Computed values

We ran r2SCAN on CaLa2N2 (Immm) and found that its mean interband ε″ (800–2500 nm) is 7.3.

We ran r2SCAN on AgAu₁₅In₄ (P4/mmm, no. 123) and found that its mean interband ε″ (800–2500 nm) is 21.

When Ge₄IrPt₂ (C2/m, no. 12) is calculated with r2SCAN, the mean interband ε″ (800–2500 nm) is 28.

We ran r2SCAN on Ge₃SSe₂Y₆ (C2/m, no. 12) and found that its mean interband ε″ (800–2500 nm) is 13.

When Sc3GeC (Pm-3m) is calculated with r2SCAN, the mean interband ε″ (800–2500 nm) is 9.7.

When SrCoIrB2 (I-4m2) is calculated with r2SCAN, the mean interband ε″ (800–2500 nm) is 21.

When AgS₄SbSc (Imma, no. 74) is calculated with r2SCAN, the mean interband ε″ (800–2500 nm) is 1.5.

When CSSc₄Te₂ (P2/m, no. 10) is calculated with r2SCAN, the mean interband ε″ (800–2500 nm) is 12.

We ran r2SCAN on Au₃BaPt (P6₃/mmc, no. 194) and found that its mean interband ε″ (800–2500 nm) is 14.

When CInNTi₃ (P3̄m1, no. 164) is calculated with r2SCAN, the mean interband ε″ (800–2500 nm) is 38.

When B₂VZr (Amm2, no. 38) is calculated with r2SCAN, the mean interband ε″ (800–2500 nm) is 33.

When cubic perovskite BaNbO3 (Pm-3m) is calculated with r2SCAN, the mean interband ε″ (800–2500 nm) is 0.25.

We ran r2SCAN on CaGaGeLa (Amm2, no. 38) and found that its mean interband ε″ (800–2500 nm) is 18.

When P₂Ru₂Y (I4/mmm, no. 139) is calculated with r2SCAN, the mean interband ε″ (800–2500 nm) is 22.

When Ti6NbIr5 (Immm) is calculated with r2SCAN, the mean interband ε″ (800–2500 nm) is 42.

We ran r2SCAN on CaGe₆Ir₄ (I4̄2m, no. 121) and found that its mean interband ε″ (800–2500 nm) is 10.